{"formula": "W3Co2Al3", "sg": "P-62m", "case": "-1.2% biaxial strain in the (11-20) plane", "xc": "r2SCAN", "strain normal to the (11-20) plane [%]": 1.740}
{"formula": "Sn8Ge7Si", "sg": "P3m1", "case": "+0.5% biaxial strain in the (11-20) plane", "xc": "r2SCAN", "strain normal to the (11-20) plane [%]": -0.313}
{"formula": "zinc monosulfide", "sg": "P3m1", "case": "-2.4% biaxial strain in the (11-20) plane", "xc": "r2SCAN", "strain normal to the (11-20) plane [%]": 2.042}
{"formula": "Mg5HgS4Se2", "sg": "P3m1", "case": "-3% biaxial strain in the (11-20) plane", "xc": "HSE06", "strain normal to the (11-20) plane [%]": 3.423}
{"formula": "Hf3CdC2", "sg": "P63/mmc", "case": "+2.4% biaxial strain in the (11-20) plane", "xc": "r2SCAN", "strain normal to the (11-20) plane [%]": -1.033}
{"formula": "molybdenum monophosphide", "sg": "P-6m2", "case": "+1% biaxial strain in the (11-20) plane", "xc": "r2SCAN", "strain normal to the (11-20) plane [%]": -0.721}
{"formula": "Zr5Sb4", "sg": "P63/mcm", "case": "-2% biaxial strain in the (11-20) plane", "xc": "r2SCAN", "strain normal to the (11-20) plane [%]": 1.846}
{"formula": "WTeO6", "sg": "P6/mmm", "case": "+2.4% biaxial strain in the (11-20) plane", "xc": "r2SCAN", "strain normal to the (11-20) plane [%]": -0.689}
{"formula": "Sn3Ge2Si7", "sg": "P3m1", "case": "+2% biaxial strain in the (11-20) plane", "xc": "r2SCAN", "strain normal to the (11-20) plane [%]": -0.870}
{"formula": "strontium nickelate", "sg": "P63mc", "case": "-1.5% biaxial strain in the (11-20) plane", "xc": "HSE06", "strain normal to the (11-20) plane [%]": 0.628}
{"formula": "NaPuCO5", "sg": "P63/mmc", "case": "+1.2% biaxial strain in the (11-20) plane", "xc": "PBEsol", "strain normal to the (11-20) plane [%]": -0.550}
{"formula": "B8 baria", "case": "-2.4% biaxial strain in the (11-20) plane", "xc": "HSE06", "strain normal to the (11-20) plane [%]": 2.270}
{"formula": "RaMoF6", "sg": "R-3m", "case": "+1% biaxial strain in the (11-20) plane", "xc": "r2SCAN", "strain normal to the (11-20) plane [%]": -0.762}
{"formula": "RhCo7", "sg": "P-6m2", "case": "-2.4% biaxial strain in the (11-20) plane", "xc": "r2SCAN", "strain normal to the (11-20) plane [%]": 4.599}
{"formula": "TaNbPd6", "sg": "P-6m2", "case": "-1% biaxial strain in the (11-20) plane", "xc": "r2SCAN", "strain normal to the (11-20) plane [%]": 0.843}
{"formula": "NiCr2SnO6", "sg": "R3", "case": "+1.5% biaxial strain in the (11-20) plane", "xc": "r2SCAN", "strain normal to the (11-20) plane [%]": -1.275}